Q: What does r2SCAN+rVV10 give for the 119Sn Mössbauer spectrum of C5H22B11NSn (P-1)?
A: The δIS (Sn, rel. to CaSnO3 or SnO2) is 1.35 mm/s, the ΔEQ(Sn) is 1.44 mm/s, the EFG tensor eigenvalue Vzz for Sn is -17.3 ×10²¹ V/m² and the asymmetry parameter of the electric field gradient at Sn is 0.05.

Task: estimate the r²SCAN result for the 119Sn Mössbauer spectrum of NiSn2Y8 (C2/m).
Answer: δIS (Sn, rel. to CaSnO3 or SnO2) 1.73 mm/s, ΔEQ(Sn) -0.85 mm/s, EFG tensor eigenvalue Vzz for Sn 10.2 ×10²¹ V/m² and asymmetry parameter of the electric field gradient at Sn 0.20

Task: estimate the r²SCAN result for the 119Sn Mössbauer spectrum of GeSi2Sn (I-42d).
Answer: δIS (Sn, rel. to CaSnO3 or SnO2) 1.73 mm/s, ΔEQ(Sn) -0.08 mm/s, EFG tensor eigenvalue Vzz for Sn 1.01 ×10²¹ V/m² and asymmetry parameter of the electric field gradient at Sn 0.00

Q: What does r²SCAN give for the 119Sn Mössbauer spectrum of CaPd4Sn2Zn (R-3m)?
A: The δIS (Sn, rel. to CaSnO3 or SnO2) is 1.64 mm/s, the ΔEQ(Sn) is -0.82 mm/s, the EFG tensor eigenvalue Vzz for Sn is 9.94 ×10²¹ V/m² and the asymmetry parameter of the electric field gradient at Sn is 0.00.

Task: estimate the r²SCAN result for the 119Sn Mössbauer spectrum of InNi8Sn2 (Immm).
Answer: δIS (Sn, rel. to CaSnO3 or SnO2) 1.51 mm/s, ΔEQ(Sn) 0.74 mm/s, EFG tensor eigenvalue Vzz for Sn -8.87 ×10²¹ V/m² and asymmetry parameter of the electric field gradient at Sn 0.18

Task: estimate the r²SCAN result for the 119Sn Mössbauer spectrum of BaNiSn (Pnma).
Answer: δIS (Sn, rel. to CaSnO3 or SnO2) 1.92 mm/s, ΔEQ(Sn) 1.34 mm/s, EFG tensor eigenvalue Vzz for Sn -14.1 ×10²¹ V/m² and asymmetry parameter of the electric field gradient at Sn 0.96

Task: estimate the r²SCAN result for the 119Sn Mössbauer spectrum of AlSc2Sn2 (Immm).
Answer: δIS (Sn, rel. to CaSnO3 or SnO2) 1.87 mm/s, ΔEQ(Sn) -1.43 mm/s, EFG tensor eigenvalue Vzz for Sn 15.3 ×10²¹ V/m² and asymmetry parameter of the electric field gradient at Sn 0.89

Q: What does r²SCAN give for the 119Sn Mössbauer spectrum of CrPt9Sn2 (P4/mmm)?
A: The δIS (Sn, rel. to CaSnO3 or SnO2) is 1.37 mm/s, the ΔEQ(Sn) is -0.06 mm/s, the EFG tensor eigenvalue Vzz for Sn is 0.77 ×10²¹ V/m² and the asymmetry parameter of the electric field gradient at Sn is 0.00.